Compound & Space group & System & Functional & Remark & Result \\
\hline
strontium nickel hydride (Sr8Ni7H24) & Pm-3m & - & r²SCAN & - & photon-energy span of the optically clear window above the lowest-lying plasmon mode 0.00 eV; photon-energy span of the hyperbolic band 0.00 eV; chroma √(a*² + b*²) 20; L* colour parameter 43; red–green coordinate a* 19; CIELAB b* -5 \\
LiHf6N8 & Fm-3m & - & r²SCAN & - & mass per unit volume 11.27 g/cm3; formation energy with respect to competing phases 172 meV per atom; E_coh 6.88 eV atom⁻¹; density of states at the Fermi level 0.18 per eV per atom \\
Tb5YN4 & P-3m1 & - & r²SCAN & 4f moments left out; the magnetic order is undecided & magnetic moment 0.1 μ_B/atom \\
sulvanite Cu3VS4 & P-43m & temperature: 300 & r2SCAN+rVV10 & - & phonon thermal conductivity κph in the direction where it is highest, from the Boltzmann equation with r2SCAN at 300 K 10.75 W/m·K; isotropic average of the lattice thermal conductivity tensor at 300 K without isotopic disorder (phonon Boltzmann equation, r2SCAN meta-GGA) 10.86 W/m·K; relative weight of four-phonon processes in the scattering of heat-conducting phonons at 300 K (r2SCAN Boltzmann transport) 14.0 %; phonon mean free path at which the normalized cumulative κL reaches 0.5 (BTE with r2SCAN, T = 300 K) 172.6 nm; phononic thermal conductivity κph parallel to the crystallographic a axis at 300 K from the BTE at the r2SCAN level 10.75 W/m·K; lattice thermal conductivity along the b axis at 300 K (BTE, r2SCAN) 10.75 W/m·K \\